Simulation summary

| crystal | symmetry | observed | theory | result |
|---|---|---|---|---|
| Sr2Zn3F10 | C2/m | - | r2SCAN shifted to the HSE06 gap | long-wavelength refractive index 1.50; ion-clamped dielectric constant 2.26; refractive index at 589 nm 1.51; double refraction at long wavelengths 0.007; refractive-index anisotropy at 589 nm 0.007; Abbe number 97 |
| CaSnO3 | P21/c | - | r2SCAN shifted to the HSE06 gap | long-wavelength refractive index 1.89; ion-clamped dielectric constant 3.57; refractive index at 589 nm 1.92; double refraction at long wavelengths 0.044; refractive-index anisotropy at 589 nm 0.045; Abbe number 38 |
| RbTlMnSe2 | C2/m | - | r2SCAN+rVV10 shifted to the HSE06 gap | long-wavelength refractive index 2.34; ion-clamped dielectric constant 5.45; refractive index at 589 nm 2.53; double refraction at long wavelengths 0.121; refractive-index anisotropy at 589 nm 0.203; direct optical absorption onset E_onset at 1 μm⁻¹ 2.61 eV |
| RbMnCl2F | P4/mmm | - | r2SCAN+U shifted to the HSE06 gap | long-wavelength refractive index 1.68; ion-clamped dielectric constant 2.81; refractive index at 589 nm 1.70; double refraction at long wavelengths 0.079; refractive-index anisotropy at 589 nm 0.086; Abbe number 46 |
| Cs2GeSe2S | C2/m | - | r2SCAN+rVV10 shifted to the HSE06 gap | long-wavelength refractive index 2.02; ion-clamped dielectric constant 4.08; refractive index at 589 nm 2.10; double refraction at long wavelengths 0.166; refractive-index anisotropy at 589 nm 0.207; Abbe number 16 |
| SbAs3Se6 | P21/m | - | r2SCAN+rVV10 shifted to the HSE06 gap | long-wavelength refractive index 4.00; ion-clamped dielectric constant 16.0; refractive index at 589 nm 4.81; double refraction at long wavelengths 0.794; refractive-index anisotropy at 589 nm 1.377; direct optical absorption onset E_onset at 1 μm⁻¹ 1.11 eV |
| Cd2(AsO4)F | C2/c | - | r2SCAN shifted to the HSE06 gap | long-wavelength refractive index 1.76; ion-clamped dielectric constant 3.08; refractive index at 589 nm 1.78; double refraction at long wavelengths 0.020; refractive-index anisotropy at 589 nm 0.022; Abbe number 39 |
| EuCuTeO6 | P-31c | - | r2SCAN shifted to the HSE06 gap | long-wavelength refractive index 2.15; ion-clamped dielectric constant 4.61; refractive index at 589 nm 2.29; double refraction at long wavelengths 0.167; refractive-index anisotropy at 589 nm 0.241; Abbe number 7.6 |
| NaAs2S3 | Cm | - | r2SCAN+rVV10 shifted to the HSE06 gap | long-wavelength refractive index 2.41; ion-clamped dielectric constant 5.83; refractive index at 589 nm 2.62; double refraction at long wavelengths 0.378; refractive-index anisotropy at 589 nm 0.514; direct optical absorption onset E_onset at 1 μm⁻¹ 2.79 eV |
| Ca3Bi2 (tricalcium dibismuthide) | P-3m1 | - | r2SCAN shifted to the HSE06 gap + spin-orbit coupling | long-wavelength refractive index 3.20; ion-clamped dielectric constant 10.3; refractive index at 589 nm 3.91; double refraction at long wavelengths 0.122; refractive-index anisotropy at 589 nm 0.971; direct optical absorption onset E_onset at 1 μm⁻¹ 1.16 eV |
| SrBiIn2O6 | R3 | - | r2SCAN shifted to the HSE06 gap | long-wavelength refractive index 2.36; ion-clamped dielectric constant 5.58; refractive index at 589 nm 2.37; double refraction at long wavelengths 0.194; refractive-index anisotropy at 589 nm 0.297; direct optical absorption onset E_onset at 1 μm⁻¹ 1.31 eV |
| CrPa(PO4)2 | C2/m | - | r2SCAN+U shifted to the HSE06 gap | long-wavelength refractive index 1.77; ion-clamped dielectric constant 3.13; refractive index at 589 nm 1.79; double refraction at long wavelengths 0.078; refractive-index anisotropy at 589 nm 0.082; Abbe number 46 |
| BaCo(PO4)2 | C2/m | - | r2SCAN+U shifted to the HSE06 gap | long-wavelength refractive index 2.07; ion-clamped dielectric constant 4.27; refractive index at 589 nm 2.34; double refraction at long wavelengths 0.211; refractive-index anisotropy at 589 nm 0.532; direct optical absorption onset E_onset at 1 μm⁻¹ 2.43 eV |
| Al(SeH)Se | Pm | - | r2SCAN+rVV10 shifted to the HSE06 gap | long-wavelength refractive index 2.21; ion-clamped dielectric constant 4.89; refractive index at 589 nm 2.30; double refraction at long wavelengths 0.069; refractive-index anisotropy at 589 nm 0.088; Abbe number 19 |
| Zn2Mn3O8 | Pmn21 | - | r2SCAN+U shifted to the HSE06 gap | long-wavelength refractive index 2.37; ion-clamped dielectric constant 5.61; refractive index at 589 nm 2.49; double refraction at long wavelengths 0.190; refractive-index anisotropy at 589 nm 0.222; Abbe number 14 |
| Zn2InVO6 | C2/c | - | r2SCAN shifted to the HSE06 gap | long-wavelength refractive index 2.05; ion-clamped dielectric constant 4.20; refractive index at 589 nm 2.11; double refraction at long wavelengths 0.126; refractive-index anisotropy at 589 nm 0.137; Abbe number 23 |
| AmAt2·2H2O | C2/c | - | r2SCAN shifted to the HSE06 gap | long-wavelength refractive index 2.09; ion-clamped dielectric constant 4.38; refractive index at 589 nm 2.19; double refraction at long wavelengths 0.071; refractive-index anisotropy at 589 nm 0.084; direct optical absorption onset E_onset at 1 μm⁻¹ 2.96 eV |
| Cs4RbKSb2 | P-6m2 | - | r2SCAN+rVV10 shifted to the HSE06 gap | long-wavelength refractive index 2.56; ion-clamped dielectric constant 6.57; refractive index at 589 nm 2.43; double refraction at long wavelengths 0.067; refractive-index anisotropy at 589 nm 0.685; direct optical absorption onset E_onset at 1 μm⁻¹ 1.12 eV |
| Ti6CCl12 | P1 | - | r2SCAN+U shifted to the HSE06 gap | long-wavelength refractive index 2.33; ion-clamped dielectric constant 5.41; refractive index at 589 nm 2.94; double refraction at long wavelengths 0.106; refractive-index anisotropy at 589 nm 0.258; direct optical absorption onset E_onset at 1 μm⁻¹ 2.02 eV |
| Ag3AsS3 | C2/c | Ag3AsS3 (R3c): refractive index 2.7; Ag3AsS3 (proustite, R3c): electronic permittivity 7.45 (in the basal plane, 295 K), size of the birefringence 0.22 (single crystal) | r2SCAN shifted to the HSE06 gap | long-wavelength refractive index 2.65; ion-clamped dielectric constant 7.00; refractive index at 589 nm 2.89; double refraction at long wavelengths 0.151; refractive-index anisotropy at 589 nm 0.233; direct optical absorption onset E_onset at 1 μm⁻¹ 2.69 eV |
| BaAuScSe3 | P21/m | - | r2SCAN+rVV10 shifted to the HSE06 gap | long-wavelength refractive index 2.86; ion-clamped dielectric constant 8.17; refractive index at 589 nm 3.18; double refraction at long wavelengths 0.121; refractive-index anisotropy at 589 nm 0.162; direct optical absorption onset E_onset at 1 μm⁻¹ 0.93 eV |
| PbAlO(BO3) | Pbcn | - | r2SCAN shifted to the HSE06 gap | long-wavelength refractive index 1.96; ion-clamped dielectric constant 3.84; refractive index at 589 nm 2.01; double refraction at long wavelengths 0.078; refractive-index anisotropy at 589 nm 0.096; Abbe number 27 |
| C6H5ClIN | P212121 | - | r2SCAN+rVV10 shifted to the HSE06 gap | long-wavelength refractive index 1.87; ion-clamped dielectric constant 3.51; refractive index at 589 nm 1.93; double refraction at long wavelengths 0.324; refractive-index anisotropy at 589 nm 0.363; Abbe number 20 |
| RbRh(SeO4)2 | R-3 | - | r2SCAN shifted to the HSE06 gap | long-wavelength refractive index 1.85; ion-clamped dielectric constant 3.44; refractive index at 589 nm 1.90; double refraction at long wavelengths 0.033; refractive-index anisotropy at 589 nm 0.042; Abbe number 27 |
| half-Heusler HfNiPb | - | - | r2SCAN shifted to the HSE06 gap | long-wavelength refractive index 4.47; ion-clamped dielectric constant 20.0; refractive index at 589 nm 4.74; direct optical absorption onset E_onset at 1 μm⁻¹ 1.52 eV; computed onset energy in excess of the band gap E_g 1.24 eV; direct optical absorption onset E_onset at 10 μm⁻¹ 1.57 eV |
| Ba2SmInS5 | Cmc21 | - | r2SCAN+rVV10 shifted to the HSE06 gap | long-wavelength refractive index 2.33; ion-clamped dielectric constant 5.42; refractive index at 589 nm 2.46; double refraction at long wavelengths 0.044; refractive-index anisotropy at 589 nm 0.054; direct optical absorption onset E_onset at 1 μm⁻¹ 2.75 eV |
| Tl4PbU3O12 | Im-3m | - | r2SCAN shifted to the HSE06 gap + spin-orbit coupling | long-wavelength refractive index 2.31; ion-clamped dielectric constant 5.33; refractive index at 589 nm 2.41; Abbe number 18; direct optical absorption onset E_onset at 1 μm⁻¹ 3.21 eV; computed onset energy in excess of the band gap E_g 0.27 eV |
| CaCd2As2 | P-3m1 | - | r2SCAN shifted to the HSE06 gap | long-wavelength refractive index 3.36; ion-clamped dielectric constant 11.3; refractive index at 589 nm 3.79; double refraction at long wavelengths 0.028; refractive-index anisotropy at 589 nm 0.045; direct optical absorption onset E_onset at 1 μm⁻¹ 1.04 eV |
| MgTiNi2Sb2 | I-42d | - | r2SCAN shifted to the HSE06 gap | long-wavelength refractive index 4.45; ion-clamped dielectric constant 19.8; refractive index at 589 nm 4.47; double refraction at long wavelengths 0.027; refractive-index anisotropy at 589 nm 0.691; direct optical absorption onset E_onset at 1 μm⁻¹ 1.08 eV |
| C32H30N10O4S2 | P-1 | - | r2SCAN+rVV10 shifted to the HSE06 gap | long-wavelength refractive index 1.84; ion-clamped dielectric constant 3.38; refractive index at 589 nm 1.92; double refraction at long wavelengths 0.304; refractive-index anisotropy at 589 nm 0.376; Abbe number 13 |
| Cu2ZnF8 | P4/mcc | - | r2SCAN shifted to the HSE06 gap | long-wavelength refractive index 1.76; ion-clamped dielectric constant 3.11; refractive index at 589 nm 1.83; double refraction at long wavelengths 0.166; refractive-index anisotropy at 589 nm 0.189; Abbe number 16 |
| C8H6CdCl2N4 | Cmcm | - | r2SCAN+rVV10 shifted to the HSE06 gap | long-wavelength refractive index 1.83; ion-clamped dielectric constant 3.35; refractive index at 589 nm 1.88; double refraction at long wavelengths 0.377; refractive-index anisotropy at 589 nm 0.433; Abbe number 21 |